1. ordered In₀.₅Ga₀.₅Se [Pmma], Cd at the In position (CdIn), 1 of 8 replaced: r2SCAN+D3(BJ) lattice parameter along the a axis 16.35 angstrom, cell length b 3.903 angstrom, c lattice constant 6.809 angstrom, average distance from the impurity site to the 4 nearest atoms 2.633 angstrom, atomic volume change ΔΩ/Ω0 -0.939 %
2. NiHf₂Si₂ [P4/mbm]: HSE elastic constant C33 278.1 GPa, elastic constant C44 140.2 GPa, maximum phonon frequency at Γ (simulation cell) 457.5 1/cm, VRH Poisson's ratio 0.245, polycrystalline longitudinal sound velocity 5.514 km s⁻¹, transverse sound velocity vt of the polycrystalline aggregate 3.203 km s⁻¹
3. RuHfSi [Pnma]: PBEsol+DMFT largest long-lived d-shell local moment in the paramagnetic state 0.000 Bohr magnetons, maximum short-time (τ = 0) d-shell moment 1.460 Bohr magnetons, ratio of the quasiparticle effective mass to the band mass 1.057
4. Al₂RhRu₂Ta [P4mm], neutral vacant Rh site (VRh) (site 2 of 2), pure-element reservoirs, 48-atom supercell: BEEF-vdW (remark: doubtful: it includes the strain energy of another functional's geometry) ΔEf 2.87 eV
5. SnAlZn₂Ba [I4mm]: vdW-DF3-opt1 density of states N(E) averaged over approximately EF ± 0.4 eV 0.343 states/eV per atom
6. ScKTe₄ [P4/nbm]: sX-LDA calculated band-gap energy 0.19 eV
7. Ni₁₂Gd₂As₇ [P6̄]: GGA-PBEsol density of states N(E) averaged over approximately EF ± 0.4 eV 0.618 states/eV per atom, DOS spin polarization near EF -7.77 %, largest single-site spin moment (m_max) 6.978 Bohr magnetons
8. In₂Ni₂Ca(001) surface [C2/m], 9.7 Å slab: rev-vdW-DF2 calculated band-gap energy 0.00 eV
9. Cd3Hg2Te5 [Imm2], (100) surface, 6.9 Å film: GGA-PBEsol surface energy per unit area 0.25 J/m²
10. InCuPd₂Sc₄ [R3̄m], neutral antisite Sc on the Cu sublattice (ScCu), pure-element reservoirs, 32-atom supercell: r²SCAN ΔEf 1.62 eV
11. Rh2AsSb [P21/c], (001) surface, 8.7 Å film: r2SCAN+SOC work function φ 4.72 eV
12. TiNb₃C₂Ge₂(112̄0) surface [P3m1], 7.9 Å slab: r²SCAN work function φ 3.94 eV
13. Cu₃La₄S₄O₄ [Fmm2]: GGA-PBEsol (remark: doubtful: it relaxed to a cell whose proportions differ from the given one's by over 8%) density of states N(E) averaged over approximately EF ± 0.4 eV 0.403 states/eV per atom
14. Cu₄RuY₅ [P4/mmm]: PET-OMAD-S (machine-learned potential) (remark: without LO-TO splitting) highest optical phonon frequency at Γ 195 1/cm
15. Zr₂Hf₃CN₄ [I4/mmm], Ta at the Zr position (TaZr), 1 of 10 replaced: PET-OMat-S (machine-learned potential) substitutional energy 1.50 eV
16. Al₆GaPAs₆ [R3m], neutral vacant As site (VAs) (site 2 of 6), cell size N_atoms = 42: r²SCAN largest single-site spin moment (m_max) 0.113 Bohr magnetons
17. Al₉Y₂Sr [R3̄m], Ba at the Sr position (BaSr), 1 of 4 replaced: HSE density of states N(E) averaged over approximately EF ± 0.4 eV 0.363 states/eV per atom
18. antiperovskite Sr3SnO [Pm-3m], Te substituting for Sn, 1 in 8: SevenNet-0 (machine-learned potential) substitutional energy -1.14 eV
19. MnCu₃LiSe₄ [P4̄3m]: r²SCAN lattice parameter along the a axis 5.674 angstrom
20. Cd₅MgS₂Se₄ [R3], P at the Se position (PSe) (next to 3 Cd and 1 Mg), 1 of 8 replaced: DFT-LDA (remark: doubtful: it includes the strain energy of another functional's geometry) substitutional energy 2.42 eV
21. CuFe₃Sc₂ [P6₃/mmc]: r2SCAN+rVV10 density of states N(E) averaged over approximately EF ± 0.4 eV 0.812 states/eV per atom, DOS spin polarization near EF -46.38 %, largest single-site spin moment (m_max) 2.587 Bohr magnetons
22. AgAu₈Pd₂(110) surface [C2/m], 7.8 Å slab: SG4 work function φ 4.94 eV
23. Ca2ScTaO6 [Fm-3m]: RS-DDH calculated band-gap energy 5.17 eV
24. FeSr₂BaO₅, (010) thin film, ~12 Å thick, indexed on the ordered crystal's axes: vdW-DF-cx largest single-site spin moment (m_max) 3.554 Bohr magnetons
25. CaHgO2 [R-3m], (11-20) surface, 3.6 Å film: HSE mean nearest-neighbour distance 2.005 angstrom, slab thickness between the outermost nuclei 2.015 angstrom, separation of the closest pair of atoms 1.942 angstrom
26. NiPd₅ [R32]: vdW-DF2 density of states N(E) averaged over approximately EF ± 0.2 eV 1.768 states/eV per atom, DOS spin polarization near EF -61.57 %, largest single-site spin moment (m_max) 0.953 Bohr magnetons
27. InScS₂(112̄0) surface [P6₃/mmc], 5.5 Å slab: GGA-PBEsol ionization potential (IP) 4.40 eV
28. AlMnV₄ [P4/mmm]: r2SCAN+rVV10 density of states N(E) averaged over approximately EF ± 0.2 eV 1.042 states/eV per atom
29. Cs4TlCl5 [I4], (110) surface, 7.6 Å film: r²SCAN ionization potential (IP) 5.17 eV
30. ordered In₀.₃₇₅Ga₀.₂₅Al₀.₃₇₅P [Pm]: r²SCAN heat of formation -0.52 eV per atom
31. MnY₄Ge₈ [Pmm2], neutral antisite Mn on the Ge sublattice (MnGe) (site 2 of 8), pure-element reservoirs, 26-atom supercell: GGA-PBEsol (remark: doubtful) ΔEf 1.37 eV
32. Al₂BaGe₂ [I4/mmm]: optB88-vdW density of states N(E) averaged over approximately EF ± 0.4 eV 0.241 states/eV per atom